First-principles data

H-free a-SiO_xC_y with 9 at.% C (cell composition Si42C10O64), one H2 molecule by rev-vdW-DF2 on r2SCAN+rVV10 geometries (remark: not checked against measurements; the glass is a bond-switching model) => median percolation barrier for permeation through 5 glass cells, each measured from the free gas 0.18 eV, median diffusion barrier over 5 cells (highest point on the lowest-barrier path through the glass, relative to the lowest-energy site) 0.33 eV
amorphous silicon nitride with 20 at.% incorporated H (SiN:H, simulated as Si44N62H26), one Ar atom, in one cell's bottleneck window, ringed by 6 silicon and 6 nitrogen atoms, centered 1.03 Å from the nearest atom of the unperturbed matrix, closest approach 2.16 Å between argon and hydrogen by r2SCAN+rVV10 (remark: not checked against measurements; the glass is a bond-switching model) => overall permeation barrier along the optimal minimum-energy path (MEP) through the glass, referenced to the isolated gas species 4.06 eV, energy barrier for diffusion along the easiest path through the glass (highest point minus lowest-energy site) 4.37 eV, zero-point energy correction to the permeation barrier 0.04 eV
densified non-crystalline SiO2, one CH4 molecule, at the migration bottleneck of one glass model, inside a ring with 7 Si and 7 O members, centred 1.84 Å from the nearest atom before gas insertion, tightest contact 1.82 Å from guest H to host O by PBE0-D3(BJ) on r2SCAN+rVV10 geometries (remark: not checked against measurements; the glass is a bond-switching model) => overall permeation barrier along the optimal minimum-energy path (MEP) through the glass, referenced to the isolated gas species 2.93 eV, energy barrier for diffusion along the easiest path through the glass (highest point minus lowest-energy site) 2.87 eV
a-C:H with 36 at.% H (modeled as C96H54), one Kr atom by rev-vdW-DF2 on r2SCAN+rVV10 geometries (remark: not checked against measurements; the glass is a bond-switching model) => median percolation barrier for permeation through 5 glass cells, each measured from the free gas 2.93 eV, median diffusion barrier over 5 cells (highest point on the lowest-barrier path through the glass, relative to the lowest-energy site) 2.79 eV